Calculated properties

BEEF-vdW on rescaled rev-vdW-DF2 geometries run on subsurface interstitial Cl under the Si-terminated TaSi2(10-12) surface, 1.0 Cl atoms/nm², most stable site 2.15 to 4.3 Å deep (remark: the same calculation in rev-vdW-DF2 missed its lab check on pure metals; metastable, as a structure with a displaced host atom lies over 1 eV lower; reference state: a host atom moved far off its site) finished: energy relative to adsorbed Cl = 8.41 eV